First-principles data

At the rev-vdW-DF2 level, CFO* on Pt(111) shows a shortest bond from adsorbate C to surface Pt of 1.98 Å, a O-C bond length within the adsorbate of 1.19 Å and a C-F bond length within the adsorbate of 1.37 Å.